DFT results

| Compound | Symmetry | Case | Theory | Relative volume variation [%] |
|---|---|---|---|---|
| GeSi5 | P3m1, No. 156 | P = 1 GPa | r²SCAN | -1.041 |
| Lu2Ba2O5 | P4/mmm, No. 123 | P = 4 GPa | r²SCAN | -3.594 |
| CuBa4NaC2O10 | I-42m, No. 121 | P = 12 GPa | r²SCAN | -11.05 |
| ordered Ga0.5Al0.5N | R-3m, No. 166 | P = 3 GPa | r²SCAN | -1.117 |
| cyclohexaselenium (Se) | - | P = 4 GPa | HSE06+D3 | -21.39 |
| In4Al4NAs7 | R3m | at 2 GPa | r²SCAN | -2.649 |
| ordered In0.5Ga0.5N | P-4m2, No. 115 | P = 10 GPa | r²SCAN | -5.275 |
| SrS2 | I4/mcm, No. 140 | P = 3 GPa | r²SCAN | -4.954 |
| CdAuCuGeS3Te | P1, No. 1 | P = 2 GPa | HSE06 | -3.525 |
| YPd2Al | P63/mmc | at 12 GPa | r²SCAN | -8.386 |
| CdMgGe2As4 | I-4, No. 82 | P = 1 GPa | HSE06 | -1.580 |
| CdMgSSe | P3m1, No. 156 | P = 1 GPa | r²SCAN | -1.743 |
| γ'-MoC | P63/mmc | at 12 GPa | r²SCAN | -3.109 |
| AgCd2AlTe4 | I-42m | at 3 GPa | r²SCAN | -5.834 |
| SnGe3S2Se2 | R3m, No. 160 | P = 6 GPa | PBEsol | -8.928 |
| Al3Ga2InP6 | P-4m2, No. 115 | P = 1.5 GPa | r²SCAN | -1.691 |
| PbCl4 | I-42m, No. 121 | P = 6 GPa | HSE06+D3 | -30.67 |
| BiTaNa2O6 | R3, No. 146 | P = 4 GPa | r²SCAN | -2.674 |
| Ge2Si3C2 | R3m, No. 160 | P = 4 GPa | r²SCAN | -3.169 |
| SnTi2 | P6_3/mmc, No. 194 | P = 4 GPa | r²SCAN | -3.010 |
| ZrHf3Ge4Sb4 | I4mm, No. 107 | P = 4 GPa | r²SCAN | -3.416 |
| SnCu2Br6 | R-3, No. 148 | P = 2 GPa | HSE06+D3 | -11.00 |
| MgCu2GeTe4 | I-42m | at 2 GPa | r²SCAN | -3.598 |
| YLaCN2O2 | P3m1, No. 156 | P = 20 GPa | HSE06 | -12.25 |
| Al3As2Sb | I-4m2 | at 6 GPa | r²SCAN | -7.231 |
| Nb3Se2Te4 | P3m1, No. 156 | P = 2 GPa | r2SCAN+rVV10 | -5.132 |
| WC-type NbN | P-6m2, No. 187 | P = 7.5 GPa | r²SCAN | -2.152 |
| NbWSSe3 | P3m1 | at 2 GPa | r2SCAN+D3(BJ) | -3.794 |
| LaCo2B2 | I4/mmm | at 3 GPa | r²SCAN | -2.039 |
| V3S2 | I4/mmm, No. 139 | P = 6 GPa | r2SCAN+D3(BJ) | -7.016 |
| CdSr2I6 | P-31m, No. 162 | P = 4.5 GPa | HSE06+D3 | -19.59 |
| InBNP | P3m1, No. 156 | P = 7.5 GPa | HSE06 | -4.669 |